Computed values

formula	case	method	remark	interconnect line resistance per unit length, trench width 12 nm [Ω/μm]
polycrystalline fcc Au interconnect line with 1 nm of nonconducting liner	trench twice as deep as wide, 295 K, diffuse walls, grain length a third of the conductor's width	LAK + a Boltzmann-Landauer line model	not checked against measurements; some of the line model's inputs missed their lab checks; the functionals differ widely on the bulk resistivity; the grain boundaries' resistance may not be converged; the grain boundaries' resistance may depend on the cell	763